DFT results

(011) Ba₃Au₄In₄ surface in Immm, orthorhombic, Ba termination above In and Au
functional: r²SCAN
surface energy: 0.60 J/m2

SrB2O4 in Pbcn, (010) surface, ending in 2 O over 2 B
functional: r²SCAN
surface energy: 0.76 J/m2

(110) monoclinic Ba₂CoSi₂O₇ surface, O termination above O and Si
functional: r²SCAN+U
surface energy: 0.73 J/m2

(110) BiIn₃Te₂ surface in I4/mmm, tetragonal, BiIn₃Te₂ termination above BiIn₃Te₂
functional: r²SCAN+rVV10
surface energy: 0.40 J/m2

(110) Al₁₂Si surface in Im-3, cubic, a half layer of Si termination above Al
functional: r²SCAN
surface energy: 0.85 J/m2

AgC2N3 in Pnma, (011) surface, ending in CN2 over AgC
functional: r²SCAN+rVV10
surface energy: 0.18 J/m2

LiGaO2 in Pna21, (010) surface, ending in LiGaO2 over LiGaO2
functional: r²SCAN
surface energy: 1.41 J/m2

(100) Ti₃Ge surface in I-4, tetragonal, Ti termination above Ge and Ti
functional: r²SCAN
surface energy: 1.89 J/m2

(001) monoclinic barium magnesium disilicate surface, O termination above Ba and SiO
functional: r²SCAN
surface energy: 1.27 J/m2

La2RhSi3 in P6/mmm, (20-21) surface, ending in RhSi3 over 4 La
functional: r²SCAN
surface energy: 1.17 J/m2

(010) protactinium pentachloride surface in C2/c, monoclinic, Cl termination above 2 Cl
functional: r²SCAN+rVV10
surface energy: 0.10 J/m2

(001) Y₃Si surface in Pnma, orthorhombic, 2 Y termination above Y
functional: r²SCAN
surface energy: 1.25 J/m2

(011) La₂Sc₂O₅ surface in Imma, orthorhombic, a half layer of Sc termination above O
functional: r²SCAN
surface energy: 1.38 J/m2

(121) samarium nickelate surface in Pnma, orthorhombic, O termination above 4 O and 2 Sm
functional: r²SCAN
surface energy: 1.72 J/m2

BaB2O4 in R3c, (11-20) surface, ending in O over O and 2 Ba
functional: r²SCAN
surface energy: 0.72 J/m2

(100) TaMoO₄ surface in I4₁md, tetragonal, O termination above TaMoO₂
functional: r²SCAN+U
surface energy: 0.33 J/m2